Calculated properties

compound; symmetry; case; functional; ionization potential (IP) [eV]
Pb4CdS5; I4/m; (001) facet, film thickness 11.7 Å; DFT-LDA; 4.8
Ga2TeSe; C2/m; sheet, 3 layers; r²SCAN+rVV10; 5.2